Computed values

Q: What does SCAN give for C4HfNZr4 (I4/mmm)?
A: The N(E) within ~0.2 eV of EF is 0.146 states/eV per atom.

Task: estimate the r2SCAN meta-GGA result for Ni3CuAl2 (P3m1) (-2.4% biaxial strain in the (11-20) plane).
Answer: N(E) within ~0.2 eV of EF 0.621 states/eV per atom and direction-averaged in-plane stress σip (positive for tension) -7.473 GPa

Task: estimate the GGA-PBEsol result for ordered LuSe0.8S0.2 (I4/mmm) (under biaxial strain of -1% in the (001) plane).
Answer: N(E) within ~0.2 eV of EF 0.369 states/eV per atom and direction-averaged in-plane stress σip (positive for tension) -2.151 GPa

Task: estimate the PBEsol+SOC result for AuCuFe2O4 (P-6m2).
Answer: N(E) within ~0.2 eV of EF 1.005 states/eV per atom, largest local magnetic moment (spin contribution) 3.618 μ_B and maximum absolute site-resolved orbital moment m_orb 0.043 μ_B

Q: What does GGA-PBEsol give for Al6CoLa (P4/mmm)?
A: The N(E) within ~0.2 eV of EF is 0.416 states/eV per atom, the G_VRH is 54.99 GPa, the isotropic Young's modulus in the Voigt–Reuss–Hill (VRH) scheme is 137.4 GPa, the elastic stiffness c11 is 159.4 GPa, the elastic stiffness c12 is 54.82 GPa and the elastic stiffness c13 is 58.20 GPa.

Task: estimate the v2-sregTM result for cubic Laves phase Fe2Hf.
Answer: N(E) within ~0.2 eV of EF 0.594 states/eV per atom, electron spin polarization in an energy window around EF 2.22 % and largest local magnetic moment (spin contribution) 2.028 μ_B

Task: estimate the AM05 result for STeV (I2_12_12_1).
Answer: N(E) within ~0.2 eV of EF 0.707 states/eV per atom, electron spin polarization in an energy window around EF 99.88 % and largest local magnetic moment (spin contribution) 1.212 μ_B

Task: estimate the DFT-LDA result for AgFeGa2Rh4 (P4/mmm).
Answer: N(E) within ~0.2 eV of EF 0.543 states/eV per atom, electron spin polarization in an energy window around EF -6.56 %, largest local magnetic moment (spin contribution) 3.022 μ_B, magnetocrystalline anisotropy K per atom (K > 0 for an easy axis) -0.077 meV atom⁻¹, E_MCA/V (easy axis positive) -0.900 MJ/m³ and element-resolved orbital moment for the most magnetic element 0.095 μ_B

Q: What does HSE06 hybrid DFT give for PPt5Zn (P4/mmm)?
A: The N(E) within ~0.2 eV of EF is 0.301 states/eV per atom.

Q: What does MGGAC give for V5MnFe4 (P4/mmm) (remark: doubtful)?
A: The N(E) within ~0.2 eV of EF is 0.752 states/eV per atom, the electron spin polarization in an energy window around EF is 39.39 % and the largest local magnetic moment (spin contribution) is 1.986 μ_B.

Q: What does r2SCAN meta-GGA give for Au4Cd3Sr (P3m1)?
A: The N(E) within ~0.2 eV of EF is 0.373 states/eV per atom.

Task: estimate the HSE06 hybrid DFT result for Bi3GaSnZn (Imm2) ([001], [100] shear strain component = +6.75%).
Answer: N(E) within ~0.2 eV of EF 0.083 states/eV per atom, E(ε) − E(0) 12.22 meV atom⁻¹ and shear stress 1.698 GPa